Calculations on Cu2HgSiTe2Se2(011) (space group P1) with r2SCAN yield a surface energy of 0.31 J/m². With r2SCAN, we obtain for the (20-1) surface of Cs(NO3)2 (space group C2/c) a surface energy of 0.09 J/m². With r2SCAN+rVV10, we obtain for A15 Ta3Sb(310) a surface energy of 2.53 J/m². Calculations on La2Rh3Ge(10-14) (space group R-3m) with r2SCAN yield a surface energy of 1.25 J/m².